DFT results

bare Si(100), with buckled dimers (p(2×2)), one impact of a neutral 75 eV Ar atom, incident along the normal, aimed at a point 0.1 Å from the highest Si atom, on a line that passes 0.10 Å from Si at the top and 1.82 Å from Si 1.4 Å below the top, slab at 0 K, at the moment of the greatest force on the projectile by DFT-r2SCAN (remark: not checked against measurements; one trajectory, not a mean) → E_pot − E_pot(slab at rest, projectile at ∞) 29.70 eV
pristine W(100), one impact of a neutral 8 eV He atom, incident along the normal, on a line that passes 1.46 Å from W at the top and 1.59 Å from W at the top, slab at 0 K, at the moment of the greatest force on the projectile by RPBE on r2SCAN geometries (remark: not checked against measurements; one trajectory, not a mean) → E_pot − E_pot(slab at rest, projectile at ∞) 6.77 eV
bare Pt(111), one impact of a neutral 6.8 eV Xe atom, incident at 45° from the normal, on a line that passes 1.84 Å from Pt at the top and 1.91 Å from Pt at the top, slab at 0 K, at the moment of the greatest force on the projectile by DFT-r2SCAN (remark: not checked against measurements; one trajectory, not a mean) → E_pot − E_pot(slab at rest, projectile at ∞) 2.10 eV